| formula | case | functional | remark | Bader charge of the reacting Co atom at the transition state [e] | Bader charge of the reacting C atom at the transition state [e] | Bader charge of the reacting H atom at the transition state [e] |
|---|---|---|---|---|---|---|
| bare Co(0001) | reaction CoCp2 → C10H9Co* + H* (by C-H scission; CoCp2 = bis(cyclopentadienyl)cobalt) at a full inhibitor layer of acetylacetone (enol) (bound by Hacac → C5H7O2* + ½ H2; 2.7 per nm²), less one molecule per cell,, 1.47 nm² cell | r2SCAN+rVV10 | its electronic state is in doubt | 0.02 | -0.27 | -0.05 |